crystal & symmetry & system & theory & result & measured \\
\hline
Ga5AlP4Bi2 & Pmm2 & - & r2SCAN meta-GGA & density 5.364 g/cm³; mean distance to the nearest neighbour 2.437 Å; lattice constant a 4.050 Å; lattice constant b 12.19 Å; lattice constant c 5.754 Å; mean distance from the Bi site to its 4 nearest neighbours 2.652 Å & - \\
In$_4$GaAsBi$_4$ & R3m & - & r2SCAN meta-GGA & density 6.802 g/cm³; mean distance to the nearest neighbour 2.788 Å; lattice constant a 4.629 Å; lattice constant c 56.83 Å; mean distance from the Bi site to its 4 nearest neighbours 2.864 Å & - \\
TiGe & P4/mmm & - & r2SCAN meta-GGA & density 6.380 g/cm³; mean distance to the nearest neighbour 2.783 Å; lattice constant a 2.868 Å; lattice constant c 3.812 Å; mean distance from the Ge site to its 12 nearest neighbours 2.812 Å & TiGe (orthorhombic, Pmm2): density = 5.86 g/cm³ \\
BaNa$_2$Y & P4/mmm & - & r2SCAN meta-GGA & density 2.765 g/cm³; mean distance to the nearest neighbour 3.709 Å; lattice constant a 3.709 Å; lattice constant c 11.89 Å; mean distance from the Na site to its 13 nearest neighbours 3.986 Å & - \\
Ba2Sb2O5 & P21/c & - & HSE06 hybrid DFT & density 6.063 g/cm³; mean distance to the nearest neighbour 2.109 Å; lattice constant a 7.221 Å; lattice constant b 7.553 Å; lattice constant c 6.025 Å; β of the conventional cell 94.35 ° & - \\
GeZr$_2$C$_3$ & P3m1 & - & r2SCAN meta-GGA & density 5.358 g/cm³; mean distance to the nearest neighbour 2.098 Å; lattice constant a 3.474 Å; lattice constant c 17.26 Å; mean distance from the Zr site to its 4 nearest neighbours 2.173 Å & - \\
Rb2MgSiS4 & I-42m & - & HSE06 hybrid DFT & density 2.817 g/cm³; mean distance to the nearest neighbour 2.456 Å; lattice constant a 8.041 Å; lattice constant c 6.411 Å; mean distance from the Rb site to its 14 nearest neighbours 3.593 Å & - \\
RhCu$_2$Al$_3$ & Cmmm & - & r2SCAN meta-GGA & density 6.606 g/cm³; mean distance to the nearest neighbour 2.564 Å; lattice constant a 4.134 Å; lattice constant b 12.44 Å; lattice constant c 3.041 Å; mean distance from the Rh site to its 12 nearest neighbours 2.690 Å & - \\
Cd2HfO4 & C2/m & - & HSE06 hybrid DFT & density 7.859 g/cm³; mean distance to the nearest neighbour 2.095 Å; lattice constant b 3.309 Å; lattice constant c 5.696 Å; β of the conventional cell 113.1 °; mean distance from the Hf site to its 6 nearest neighbours 2.107 Å & - \\
Hg$_3$Zn$_3$S$_2$Te$_4$ & P3m1 & - & r2SCAN meta-GGA & density 6.594 g/cm³; mean distance to the nearest neighbour 2.585 Å; lattice constant a 4.312 Å; lattice constant c 21.46 Å; mean distance from the Hg site to its 4 nearest neighbours 2.725 Å & - \\
ordered SrZn$_{0.5}$Cd$_{1.5}$GaSi & C2 & - & r2SCAN meta-GGA & density 5.841 g/cm³; mean distance to the nearest neighbour 2.725 Å; lattice constant a 6.280 Å; lattice constant b 11.16 Å; lattice constant c 6.276 Å; β of the conventional cell 90.09 ° & - \\
SrK$_2$S$_2$ & P$\bar{3}$m1 & - & r²SCAN+rVV10 & density 2.567 g/cm³; mean distance to the nearest neighbour 3.027 Å; lattice constant a 4.668 Å; lattice constant c 7.883 Å; mean distance from the K site to its first shell of neighbours 3.001 Å & - \\
GePb$_2$ & P3m1 & - & r2SCAN meta-GGA & density 7.667 g/cm³; mean distance to the nearest neighbour 2.775 Å; lattice constant a 4.575 Å; lattice constant c 23.28 Å; mean distance from the Pb site to its 4 nearest neighbours 2.903 Å & - \\
strontium superoxide & P2/m & - & rVV10 & density 3.371 g/cm³; mean distance to the nearest neighbour 1.621 Å; lattice constant a 3.484 Å; lattice constant b 3.529 Å; lattice constant c 6.084 Å; β of the conventional cell 93.36 ° & - \\
TlInRuH$_6$ & P312 & - & DFT (PBEsol) & density 6.401 g/cm³; mean distance to the nearest neighbour 1.820 Å; lattice constant a 4.682 Å & - \\
TaNbGe$_3$As & Cm & - & r2SCAN meta-GGA & density 8.809 g/cm³; mean distance to the nearest neighbour 2.664 Å; lattice constant a 9.777 Å; lattice constant b 2.941 Å; lattice constant c 8.312 Å; β of the conventional cell 116.7 ° & - \\
Cd$_3$SnS$_3$Se & R3m & - & DFT (PBEsol) & density 6.160 g/cm³; mean distance to the nearest neighbour 2.746 Å; lattice constant a 3.928 Å; lattice constant c 38.20 Å; mean distance from the Cd site to its 6 nearest neighbours 2.749 Å & - \\
TaWMo$_4$ & C2/m & - & r2SCAN meta-GGA & density 12.93 g/cm³; mean distance to the nearest neighbour 2.730 Å; mean distance from Ta to its 8 nearest neighbours 2.771 Å & - \\
Ti3Mo5 & Amm2 & - & r2SCAN meta-GGA & density 8.192 g/cm³; mean distance to the nearest neighbour 2.705 Å; lattice constant a 3.150 Å; lattice constant b 12.62 Å; lattice constant c 6.356 Å; mean distance from the Ti site to its 14 nearest neighbours 2.935 Å & - \\
HfZr$_2$VN$_4$ & Pmmm & - & r2SCAN meta-GGA & density 8.499 g/cm³; mean distance to the nearest neighbour 2.235 Å; lattice constant a 3.206 Å; lattice constant b 4.499 Å; lattice constant c 6.338 Å; mean distance from the V site to its 6 nearest neighbours 2.260 Å & - \\
Sc$_2$FePd & P4/mmm & - & r2SCAN meta-GGA & density 6.440 g/cm³; mean distance to the nearest neighbour 2.732 Å; lattice constant a 3.193 Å; lattice constant c 6.377 Å; mean distance from the Fe site to its 8 nearest neighbours 2.699 Å & - \\
CdMg2ZnSeTe3 & Amm2 & - & r2SCAN meta-GGA & density 4.607 g/cm³; mean distance to the nearest neighbour 2.670 Å; lattice constant a 4.432 Å; lattice constant b 8.945 Å; lattice constant c 12.51 Å; mean distance from the Cd site to its 4 nearest neighbours 2.784 Å & - \\
AlN & F-43m & -2% uniaxial strain along [110] & r2SCAN meta-GGA & density 3.300 g/cm³; mean distance to the nearest neighbour 1.881 Å; shortest distance from N to its first shell of neighbours 1.881 Å; longest distance from N to its first shell of neighbours 1.890 Å; mean transverse strain 0.445 % & unstrained AlN (hexagonal, P63mc): density = 3.26 g/cm³ (theoretical) \\
rock-salt CdS & Fm-3m & -1% biaxial strain in the (001) plane & r2SCAN meta-GGA & density 5.967 g/cm³; mean distance to the nearest neighbour 2.703 Å; shortest distance from S to its first shell of neighbours 2.703 Å; longest distance from S to its first shell of neighbours 2.752 Å; strain normal to the (001) plane 0.814 % & unstrained CdS (wurtzite, zincblende): density = 4.82 g/cm³ (300 K) \\